{"formula": "Al₂Ti", "sg": "Cmmm, orthorhombic", "case": "defect pair of N at an interstitial site and a vacancy on the Al sublattice (Nᵢ–V_Al), V_Al on Wyckoff 4j, a < b", "xc": "RPBE", "remark": "not checked against measurements", "formation energy relative to the most stable N site in the extreme Al-rich limit, where a native defect has zero formation energy [eV]": 1.46, "formation energy relative to the most stable N site in the extreme Ti-rich limit, where a native defect has zero formation energy [eV]": 0.76, "formation energy above that of the most favorable N site, for chemical potentials at the middle of their allowed range [eV]": 1.11}